Σ77 (8-23)[11-2] symmetric tilt grain boundary in diamond-cubic Si; HSE06 hybrid DFT (remark: not checked against measurements); grain boundary energy 0.777 J/m²
reaction Ti(cyclo[CCHCHCHCH])Cl3* → TiCl3* + cyclo[CCHCHCHCH]* on Si-terminated C54-TiSi2(111); rev-vdW-DF2 (remark: this method puts whole depositions too far uphill; the surface itself rearranges); reaction energy (each species adsorbed separately) 0.33 eV
second intermediate in the aqueous cleavage of the Hf-O bond of HfF3-OSi(OH)3 (a cluster model of a silicate of Hf) by H2O2 (keeping its O-O bond), 3 further explicit waters, etchant at 1 mol/L, a path on which the metal first binds the new group; at this point: with the bond whole and a new group other than water on the metal; ωB97M-V/SMD//B3LYP-D4; Hf-O Wiberg bond order (bond to the leaving group) 0.32; intrinsic atomic orbital charge on the central Hf 1.82 e; intrinsic atomic orbital charge on the leaving O -0.86 e
gas-phase reaction Pd(thd)2 → Pd(thd) + thd, thd: 2,2,6,6-tetramethyl-3,5-heptanedionato; a collision-limit estimate on ωB97M-V//PBE0-D3(BJ) (remark: not checked against measurements); log10 of an upper bound on the high-pressure rate constant in s⁻¹ (200 °C) -14.5; log10 of an upper bound on the high-pressure rate constant in s⁻¹ (300 °C) -7.9; log10 of an upper bound on the high-pressure rate constant in s⁻¹ (400 °C) -3.2
YAl3N4 [Cm], Zn on Y's site, an ordered alloy, with the pure elements as reservoirs; HSE06 hybrid DFT (remark: a hybrid suits this metal reservoir poorly; not checked against measurements); formation energy with Fermi level in mid gap 2.29 eV; most stable charge with Fermi level in mid gap -1 e; formation energy with Fermi level at valence band top (charge +1) 2.10 eV; formation energy with Fermi level at valence band top (charge 0) 3.01 eV; formation energy with Fermi level at valence band top (charge -1) 4.16 eV
AbA CaC AbA stacked MoSe$_2$/MoSe$_2$/WSe$_2$ heterostructure with WSe$_2$ on top, site order bottom to top, uppercase = anion, coherently strained layers; r2SCAN+rVV10 (remark: not checked against measurements); electron transfer upward from layer 1 to layer 2 -1.59 ×10¹² cm⁻²; electron transfer upward from layer 2 to layer 3 0.47 ×10¹² cm⁻²
aqueous-phase scission of the tantalum–oxygen bond in TaO(OH)$_2$-OTaO(OH)$_2$ (a molecular model for Ta$_2$O$_5$) by the HF$_2$⁻ ion, with 3 extra explicit water molecules and 1 M etchant, route where the new group first attaches to the metal; ωB97M-V/C-PCM//B3LYP-D4 (remark: this method missed its lab check; includes the metal's uptake of water; the metal may hold too few waters; forms with a further bridge, which can be much lower, were left out); Gibbs energy of the third intermediate relative to the separated reactants (with the bond whole and a new group other than water on the metal, 25 °C) -188.4 kJ/mol; Gibbs energy of the product complex relative to the separated reactants (25 °C) -149.2 kJ/mol
interstitial O in amorphous In-Zn oxide (In:Zn = 1:3), at a site where it rests at charge 0 as a peroxide ion, with O bonded to Zn at 2.12 Å, In at 2.16 Å, and O bonded to Zn at 1.99 Å, Zn at 2.04 Å, Zn at 2.13 Å, Fermi level at the conduction band minimum, against ½O2; HSE06 (relaxed in HSE06) (remark: a learned potential made the glass; not checked against measurements, and a related check on crystals missed; one site in one model); formation energy (charge 0) 0.69 eV; formation energy (charge -1) 0.26 eV; formation energy (charge -2) -0.65 eV
gas-phase ion-pair dissociation e⁻ + ZrCl(NH$_2$)$_3$ → Zr(NH$_2$)$_3$⁺ + Cl⁻ + e⁻; B2GP-PLYP-D3(BJ)//ωB97X-D3(BJ) (remark: not checked against measurements); thermochemical threshold energy at 0 K 7.50 eV
bare Mo(110) vs. a-SiO$_2$ (4.1 OH/nm²), initial uptake of bis(tert-butylimido)bis(dimethylamido)molybdenum after the inhibitor aniline (100 Pa; a full layer wherever it stays), precursor supplied at 10 Pa; transition-state theory on rev-vdW-DF2//r2SCAN+rVV10 (no better than guessing on published processes) (remark: this method missed its lab check on sticking probabilities; first steps on ideal surfaces, not a film's selectivity; one patch of a glass that a learned potential made; the slab has a lower form; this approach missed its lab check on selectivity; uptake on Mo(110) is rough; uptake on SiO2 may be too high); log10 of the uptake rate on Mo(110) over that on SiO2 (150 °C) -20.6; log10 of the uptake rate on Mo(110) over that on SiO2 (250 °C) -18.7; log10 of the uptake rate on Mo(110) over that on SiO2 (350 °C) -17.3
Mo [Im-3m], in shear on (001) along [100], other stresses relaxed; RPBE; true shear stress (at 1.4% shear strain) 1.34 GPa; true shear stress (at 3.5% shear strain) 3.39 GPa; true shear stress (at 7% shear strain) 6.83 GPa; true shear stress (at 10.5% shear strain) 10.2 GPa; true shear stress (at 14% shear strain) 13.6 GPa; true shear stress (at 17.5% shear strain) 16.5 GPa
bulk InP (F-43m) in which 3.12% of the indium sites are occupied by magnesium (impurity density 6.1×10²⁰ cm⁻³), periodic dopant array, charge state q = 0, cell fixed to the undoped r2SCAN+rVV10 lattice, no SOC; LAK on r2SCAN geometries (remark: not checked against measurements); Fermi level below the valence band edge (undoped host with as many holes in rigid bands) 0.166 eV; density of states at the Fermi level (undoped host with as many holes in rigid bands) 5.7e+21 per eV per cm³
reaction intermediate of ScCl$_3$ + Al(C$_2$H$_5$)$_3$ → Sc(C$_2$H$_5$)Cl$_2$ + Al(C$_2$H$_5$)$_2$Cl (ligand exchange, gas phase), singlet, with both the reactant and the product bonds; ωB97X-D3(BJ); Al-Cl distance (bond that the reaction forms) 2.32 Å; Al-Cl Mayer bond order (bond that the reaction forms) 0.53
amorphous indium gallium oxide with an atomic In:Ga ratio of 1:1, Ga atom (neighbours O at 1.81, 1.82 and 1.88 Å; H at 1.66 Å; nearest metal Ga at 3.01 Å; 1.66 Å from the defect) at an O vacancy holding two H (charge +2; as one H on metal and a hydroxyl; the missing O was bonded to 2 In and 1 Ga; nearest metals Ga at 1.9 Å, In at 2.3 Å, In at 2.3 Å, Ga at 3.6 Å and In at 3.7 Å); HSE06 ΔSCF on r2SCAN geometries (remark: not checked against measurements; a learned potential made the glass; without the cell's charged background, about 0.2 eV higher per unit of positive charge); core-level Ga 2p binding-energy shift (relative to its element's mean in the defect-free film) 0.23 eV
near-interfacial regular In-O bond in model 2 of the amorphous SiO$_2$/InGaZnO$_4$ stack, both layers being amorphous, 0.4 Å into the amorphous SiO2 from interface 1, total charge 0, reaction: In-O + HF → In-F + H-O; HSE06 hybrid DFT (remark: one path at one site in one model; the bonds that change differ from those named; not checked against measurements); forward barrier 1.38 eV; reverse barrier 0.06 eV; reaction energy (final less initial state) 1.32 eV
bare W(110) slab, F atom (bonded to 2 W of the surface; one of 2 alike) of reacted F2 (split into 2 × F (on W)), surface concentration Γ = 0.88 nm⁻²; r2SCAN+rVV10 (remark: other products may be lower); shortest bond length F-W (to the surface) 2.11 Å; longest bond length F-W (to the surface) 2.12 Å; height above the adsorbate-free surface's top heavy atom 1.6 Å
ordered Hf$_{0.5}$Zr$_{0.5}$O$_2$ [Pc, No. 7], substitutional Y impurity at the Hf site ($\mathrm{Y_{Hf}}$), spin-polarized, total moment 1 μB at charge state 0 and 0 μB at charge state -1; HSE06 + one-dimensional multiphonon theory (remark: the same atoms are lower as another defect; the host also self-traps holes; from an extrapolated curve; near or past the s-wave limit, so it only shows fast capture; such values missed their lab check badly, and real capture can be far faster); direct multiphonon capture cross-section at 300 K (hole capture at charge -1) 5.6e-14 cm²; direct multiphonon capture cross-section at 150 K (hole capture at charge -1) 6.2e-14 cm²; direct multiphonon capture cross-section at 450 K (hole capture at charge -1) 5.1e-14 cm²; direct multiphonon capture coefficient at 300 K (hole capture at charge -1) 4.1e-07 cm³/s; activation energy of the capture cross-section near 300 K (hole capture at charge -1) 0.00 eV
the aqueous half-reaction [VOF2(H2O)3]⁺ + e⁻ ⇌ [VOF2(H2O)3]; ωB97M-V/C-PCM//B3LYP-D4 with no outer waters and a literature proton hydration energy (remark: the same calculation in ωB97M-V/SMD missed its lab check); standard reduction potential vs SHE 2.07 V
bare NiSi(010), in the setting Pnma, whose b is the shortest axis, Cl atom (bonded to Si of the surface) of reacted SiH2Cl2 (split into ClH2Si (on Ni and Si) and Cl (on Si)), coverage 0.89 per nm²; PBEsol ΔSCF on r2SCAN+rVV10 geometries (remark: not checked against measurements; the thin slab distorts; the surface is metastable, as it has a lower form; other products may be lower); core-level Cl 2p3/2 binding-energy shift (relative to Cl bonded to Si in gaseous SiH2Cl2, after adding the adsorbate-free surface's work function) -2.94 eV
rock-salt MgO, substitutional P impurity at the O site ($\mathrm{P_{O}}$), spin-polarized, total moment 2 μB at charge state +1 and 1 μB at charge state 0; DD-r2SCAN + one-dimensional multiphonon theory with HSE06 coupling (remark: the carrier changes its orbital on the way; from an extrapolated curve; such values missed their lab check badly, and real capture can be far faster); direct multiphonon capture cross-section at 300 K (hole capture at charge 0) 4.2e-23 cm²
CsK$_2$ [P6$_3$/mmc, No. 194], cell and coordinates from the r²SCAN meta-GGA; r2SCAN + Boltzmann transport with a constant mean free path (remark: this method missed its lab check; the bands' parts of the mean Hall coefficient nearly cancel, so unequal scattering could change even its sign); ordinary weak-field Hall coefficient at 295 K (negative if electron-like) (field along a) -6.90 ×10⁻¹⁰ m³/C; ordinary weak-field Hall coefficient at 295 K (negative if electron-like) (field along c) -0.661 ×10⁻¹⁰ m³/C; ordinary weak-field Hall coefficient at 295 K (negative if electron-like) (averaged over directions) -4.82 ×10⁻¹⁰ m³/C
hydroxylated hexagonal La$_2$O$_3$(0001) surface with 10.0 OH/nm², reaction O-H* + AlMe2Cl → O-AlMeCl* + CH4 (first ligand exchange), lateral cell area of 1.20 nm²; ωB97M-V//r2SCAN+rVV10 (remark: not checked against measurements); adsorption energy before reaction (negative if bound) -2.80 eV; reaction energy (from the separated reactants to the separated products) -3.68 eV; reaction energy (from the separated reactants to the adsorbed products, before desorption) -3.88 eV; desorption energy of the gaseous product 0.20 eV
substitutional N on the O site in amorphous In-Zn-O (In:Zn = 5:1), O site originally coordinated by Zn (1.93 Å) and two In (2.10 and 2.14 Å); DD-PBE0 (remark: a learned potential made the glass; not checked against measurements, and a related check on crystals missed; one site in one model); reaction energy of filling the O vacancy (negative if favourable) (from ½N2, charge 0 when empty and -1 when filled, Fermi level at the conduction band minimum) 1.02 eV; reaction energy of filling the O vacancy (negative if favourable) (from ½N2, charge +2 when empty and -1 when filled, Fermi level at the conduction band minimum) 1.92 eV
clean (10$\bar{1}$0)-oriented slab of wurtzite ZnO, reaction Zn(dmae)* + Hdmae(g) → Zn(dmae)2* + H* (on O) (dmae = 2-dimethylaminoethoxide) at a top Zn atom (originally bonded to 3 O), A = 1.34 nm² per surface cell; rev-vdW-DF2//r2SCAN+rVV10 (remark: not checked against measurements; crowded by its periodic images); reaction energy of the ligand's uptake -2.22 eV
gas-phase dissociative electron attachment e⁻ + Sn(OEt) → Sn + OEt⁻; ωB97M-V//ωB97X-D3(BJ) (remark: not checked against measurements; an atom's spin-orbit lowering may be too small); thermochemical threshold energy at 0 K 1.53 eV
reaction TaN* → Ta* + N* on N-terminated ε-TaN(10-11); RPBE//rev-vdW-DF2 (remark: the barrier may be far too high, as the path may not begin at the reactant's lowest pose); activation barrier from the adsorbed reactant 1.78 eV
adsorption system of NbCl$_5$ on hydroxylated HfO$_2$($\bar{1}$11) (monoclinic phase), 2.3 terminal and 2.3 bridging OH nm^-2, molecularly adsorbed at 0.76 per nm²; ωB97M-V//r2SCAN+rVV10 (remark: not checked against measurements; a bond of the surface opens); adsorption energy (negative if bound) -3.12 eV
gas-phase dissociative electron attachment e⁻ + B(OMe)3 → B(OMe)2⁻ + OCH3; B2GP-PLYP-D3(BJ)//ωB97X-D3(BJ) (remark: not checked against measurements); thermochemical threshold energy at 0 K 5.38 eV
one Ta atom on suspended single-layer 1H-MoSe$_2$ with two vertically aligned Se vacancies, one per face; rev-vdW-DF2 on r2SCAN+rVV10 geometries (remark: the same calculation in r2SCAN+rVV10 missed its lab check); binding energy (at its deepest site, against the free atom, positive if bound) 6.54 eV; energy relative to the free atom (at the transition state for passing through) -4.51 eV; energy relative to an adatom on the pristine sheet (at its deepest site) -4.21 eV; energy relative to an adatom on the pristine sheet (at the transition state for passing through) -2.17 eV
anti-aligned PtS$_2$ bilayer in the AbC AcB registry, biaxial strain ε = -4%, site order: bottom to top, uppercase = anion; rev-vdW-DF2 (remark: not checked against measurements); electrostatic potential step (vacuum above minus below) 91.0 mV; interlayer shear mode of rigid layers 18.3 cm-1; interlayer breathing mode of rigid layers 27.7 cm-1; mean electrostatic potential at the upper layer's atoms minus the lower's 83.1 mV
fluorine incorporated in place of oxygen in an amorphous InGaZnO$_4$ network quenched at 3 kelvin per picosecond, O site with Ga, Zn and In neighbors at 1.87, 2.06 and 2.12 Å in the pristine host, Fermi level at the CBM, relative to ½F$_2$ and ½O$_2$; HISS (remark: a learned potential made the glass; not checked against measurements; one site in one model); formation energy (charge -1) 0.19 eV
splitting of chemisorbed SiH$_2$N(CH$_3$)$_2$ into adsorbed SiHN(CH$_3$)$_2$ and a hydrogen adatom on Si-terminated Mo$_5$Si$_3$(110); r2SCAN+rVV10//rev-vdW-DF2 (remark: not checked against measurements); reaction energy (each species adsorbed separately) -0.24 eV